| Crystal | System | Theory | Remark | Δd_1,2/d_bulk (cation layers counted from the surface, average of both surfaces) [%] | Δd_2,3/d_bulk (cation layers counted from the surface, average of both surfaces) [%] | Δd_3,4/d_bulk (cation layers counted from the surface, average of both surfaces) [%] |
|---|---|---|---|---|---|---|
| free-standing (100) slab of monoclinic (P21/c) ZrO2 with 6 cation layers | 2 HF adsorbed on each surface per 28 Å² cell | r2SCAN+rVV10 | not checked against measurements | 0.2 | 0.0 | 0.0 |